compound & space group & method & remark & lattice parameter a [angstrom] & length of lattice vector b [angstrom] & lattice parameter c [angstrom] \\
\hline
Ag$_{4}$Zn$_{2}$Ga & Cmmm & DFT-r2SCAN & doubtful: the k-mesh, or the interpolation on it, may be too coarse & 7.168 & 8.138 & 4.082 \\